Computed values

Q: What does GGA-PBEsol give for substitutional silver on the silicon site (AgSi) in Co3Si [#194] (1-in-6 replacement)?
A: The substitution energy is 3.76 eV.

Task: estimate the PET-MAD-S 1.6 (machine-learned potential) result for Ti2IrRh [#63].
Answer: formation energy -0.91 eV per atom

Q: What does PBEsol+D3 give for a sheet of SbAsTe3 [Pnma] (2 layers)?
A: The electron affinity is 3.95 eV.

Q: What does GGA-PBEsol give for a (100) thin film of CaScTaIr2 (≈9 Å thick, Ir → Rh substitution at the outermost Ir sites)?
A: The work function is 3.49 eV.